DFT results

Experiment gives Li2TiO3 (C2/c) a density of 3.43 g/cm³. hybrid DFT (HSE06) gives Li2TiO3 (R-3c) a calculated smallest direct gap of 4.01 eV, a density of 3.68 g/cc and an E_compound − E_competing phases of 113 meV/atom.

HSE06+D3 predicts that Mg₂TeI₂ (R3m, no. 160) has a calculated smallest direct gap of 3.30 eV, a density of 4.89 g/cc and an E_compound − E_competing phases of 10 meV/atom.

hybrid DFT (HSE06) predicts that calcite-type scandium orthoborate (R3̄c, no. 167) has a calculated smallest direct gap of 6.34 eV.

hybrid DFT (HSE06) gives PHF4 (Pbcm) a calculated smallest direct gap of 9.70 eV.

hybrid DFT (HSE06) gives MnTi2O6 (Pnnm) a calculated smallest direct gap of 2.63 eV.

hybrid DFT (HSE06) predicts that Ba₂CeO₄ (Pbam, no. 55) has a calculated smallest direct gap of 4.26 eV.

hybrid DFT (HSE06) gives HgGa2Se2 (P-6m2) a calculated smallest direct gap of 2.00 eV.

r²SCAN+D4 gives SbTeBr (Pnma, no. 62) a calculated smallest direct gap of 1.29 eV.

hybrid DFT (HSE06) predicts that Tl₂Si₂O₅ (Fm3̄, no. 202) has a calculated smallest direct gap of 3.91 eV and a calculated energy gap including spin-orbit interaction of 3.82 eV.

r²SCANh predicts that PbSeS (Ima2, no. 46) has a calculated smallest direct gap of 1.20 eV, a density of 6.92 g/cc and an E_compound − E_competing phases of 64 meV/atom.

r²SCAN+rVV10 predicts that SrGeSF (R3̄m, no. 166) has a calculated smallest direct gap of 0.05 eV.

hybrid DFT (HSE06) gives MgGe3N4 (P212121) a calculated smallest direct gap of 2.96 eV.

hybrid DFT (HSE06) predicts that Al₂WN₄ (R3̄, no. 148) has a calculated smallest direct gap of 3.91 eV.

hybrid DFT (HSE06) gives K₃Zn₇InSn₆Sb₁₀ (R3c, no. 161) a calculated smallest direct gap of 0.84 eV, a calculated energy gap including spin-orbit interaction of 0.43 eV, a density of 5.23 g/cc and an E_compound − E_competing phases of 53 meV/atom.

HSE06+D3 predicts that CuCdAuSiTe₄ (Pc, no. 7) has a calculated smallest direct gap of 1.29 eV and an E_compound − E_competing phases of 29 meV/atom.

PBE0 predicts that Mg₂Ti₃O₈ (P1̄, no. 2) has a calculated smallest direct gap of 5.92 eV, a density of 3.91 g/cc and an E_compound − E_competing phases of 29 meV/atom.